Calculated properties

| crystal | symmetry | case | method | result |
|---|---|---|---|---|
| orthorhombic Cr₃C₂ | No. 63 | molybdenum dopant on a chromium site (Mo(Cr)) (site 2 of 2), 1 in 18 | r2SCAN | density of states N(E) averaged over approximately E_F ± 0.4 eV 0.736 states/eV per atom |
| MgYPd2 | P4/mmm | - | HSE06 | density of states N(E) averaged over approximately E_F ± 0.4 eV 0.337 states/eV per atom |
| orthorhombic Rh₂PtCuAl₈ | No. 21 | - | HSE06 | density of states N(E) averaged over approximately E_F ± 0.4 eV 0.325 states/eV per atom |
| trigonal Cr₃NbTi₂N₆ | No. 156 | neutral nitrogen monovacancy (V(N)) (site 3 of 6), 48-atom cell | PBEsol | density of states N(E) averaged over approximately E_F ± 0.4 eV 0.560 states/eV per atom; spin polarization around the Fermi energy 24.10 %; net μ_spin per cell 25.42 μB; maximum spin magnetic moment on a single atom 2.086 μB |
| monoclinic BaIrO3 | C2/m | - | PBEsol | density of states N(E) averaged over approximately E_F ± 0.4 eV 0.487 states/eV per atom; spin polarization around the Fermi energy -9.73 %; maximum spin magnetic moment on a single atom 0.445 μB |
| ScAuGa | P-62m | - | HSE06 | density of states N(E) averaged over approximately E_F ± 0.4 eV 0.207 states/eV per atom; arithmetic mean of the Voigt and Reuss shear moduli 66.74 GPa; polycrystalline Young's modulus (Hill) 167.4 GPa; elastic modulus C11 211.0 GPa; elastic modulus C12 67.13 GPa; elastic modulus C13 82.27 GPa |
| hexagonal Ba₂Au₂SnAs | No. 187 | neutral gold monovacancy (V(Au)) (next to 3 As), 24-atom cell | r2SCAN | density of states N(E) averaged over approximately E_F ± 0.4 eV 0.536 states/eV per atom |
| trigonal Ni₂AgTe₃ | No. 164 | - | PBEsol | density of states N(E) averaged over approximately E_F ± 0.4 eV 0.397 states/eV per atom |